Simulation summary

Crystal & Symmetry & Functional & Electronic density of states near the Fermi level (within about 0.4 eV) [states/eV per atom] \\
\hline
Ni$_{5}$AlAs & No. 123 & DFT (LDA) & 0.380 \\